Simulation summary

Calculations on orthorhombic Co-Pd-Ni compound CoPdNi [Imm2] (-0.8% biaxial strain in the (001) plane) with MACE-MPA-0 (machine-learned potential) yield a mean atomic volume of 12.5 Å3/atom.